First-principles data

## HfSiSe (space group Pmmn), neutral antisite Se on the Hf sublattice, under -1% of biaxial strain in the (100) plane, 24-atom cell, from the pure elements
PET-OMat-S (machine-learned potential) results
E_f: 4.14 eV

## SnSi₅C₆ (space group P3m1), neutral C interstitial, 36-atom cell, from the pure elements
SevenNet-l3i5 (machine-learned potential) results
E_f: 3.05 eV

## In₃GaAl₂Sb₆ (space group Cm), neutral Sb vacancy defect (site 6 of 6), 36-atom cell, from the pure elements
RPBE results
remark: doubtful: it includes the strain energy of another functional's geometry
E_f: 2.09 eV

## InAl₅As₆ (space group P3m1), neutral Al vacancy defect (site 3 of 5), 48-atom cell, from the pure elements
SevenNet-0+D3(BJ) (machine-learned potential) results
E_f: 2.51 eV

## zinc-blende CdSe (space group F-43m), neutral Se vacancy, 32-atom cell, Se-rich
MACE-MPA-0 (machine-learned potential) results
E_f: 2.81 eV

## Hf2SSe3 (space group P3m1), neutral S-on-Hf antisite (next to 6 Se), 24-atom cell, from the pure elements
PBE+D3(BJ) results
E_f: 5.27 eV

## PdSeS (space group P2₁/c), neutral antisite Pd on the Se sublattice, 24-atom cell, from the pure elements
rVV10 results
E_f: 1.18 eV

## double perovskite Sr₂AlTaO₆, neutral antisite Sr on the Ta sublattice, 40-atom cell, from the pure elements
LAK results
remark: doubtful: it includes the strain energy of another functional's geometry
E_f: 12.04 eV

## TaV₄Mo (space group F-43m), neutral antisite Mo on the Ta sublattice, 24-atom cell, from the pure elements
PET-OMAD-S (machine-learned potential) results
E_f: 0.39 eV

## In₃AlN₃P (space group Pm), neutral antisite P on the In sublattice (site 2 of 3), 32-atom cell, from the pure elements
PET-OMAD-S (machine-learned potential) results
E_f: -1.17 eV

## Ga₃PSb₂ (space group P3m1), neutral Sb vacancy defect (site 3 of 4), 36-atom cell, from the pure elements
PBEsol+D3(BJ) results
remark: doubtful: it includes the strain energy of another functional's geometry
E_f: 2.92 eV

## Na₆TlBi (space group R-3m), neutral Tl vacancy defect, 32-atom cell, from the pure elements
DFT-PBEsol results
E_f: 0.52 eV

## Co₄GeSi₃ (space group R3), neutral Co vacancy defect (next to 6 Co, 1 Ge and 6 Si), 32-atom cell, from the pure elements
DFT (LDA) results
remark: doubtful: it includes the strain energy of another functional's geometry
E_f: 1.76 eV

## B₆P₅As (space group Cm), neutral antisite As on the P sublattice (site 5 of 5), 36-atom cell, from the pure elements
DFT (LDA) results
remark: doubtful: it includes the strain energy of another functional's geometry
E_f: 0.86 eV

## C15 Pt₂Y, neutral Y vacancy defect, 24-atom cell, Y-rich
MACE-MPA-0 (machine-learned potential) results
E_f: 1.77 eV

## Ti₄Si₃Ge (space group P2/m), neutral antisite Ge on the Si sublattice (next to 2 Ge, 2 Si and 8 Ti), 32-atom cell, from the pure elements
DFT-PBE results
E_f: 0.14 eV

## Bi₄O₄Cl₃Br (space group Amm2), neutral Bi vacancy defect (site 2 of 3), 24-atom cell, from the pure elements
PET-OMat-S (machine-learned potential) results
E_f: 6.86 eV

## MoSi₂C₃ (space group P3m1), neutral antisite C on the Mo sublattice (site 1 of 2), 48-atom cell, from the pure elements
PET-OMat-S (machine-learned potential) results
E_f: 1.97 eV

## GeSi₅N₈ (space group Pm), neutral Si vacancy defect (site 2 of 5), 28-atom cell, from the pure elements
DFT-PBE results
E_f: 11.23 eV

## FePt₂Hg (space group P4/mmm), neutral Hg vacancy defect, 32-atom cell, from the pure elements
MACE-MPA-0 (machine-learned potential) results
E_f: -0.16 eV

## Hf2W2AlC3 (space group P-3m1), neutral W-on-Hf antisite (3-fold site), 48-atom cell, from the pure elements
DFT-PBE results
E_f: 1.22 eV

## NbMoSe₄ (space group P-6m2), neutral Se vacancy defect (next to 3 Mo), 24-atom cell, from the pure elements
rev-vdW-DF2 results
E_f: 3.29 eV

## Bi₂InSbTe₆, neutral antisite Sb on the Te sublattice (next to 1 Bi and 2 In) in a sheet, 20-atom cell, from the pure elements
PET-OMat-S (machine-learned potential) results
E_f: 1.02 eV

## Si₃CGe₂ (space group I-4m2), neutral C vacancy defect, 30-atom cell, from the pure elements
PET-MAD-S 1.6 (machine-learned potential) results
E_f: 0.79 eV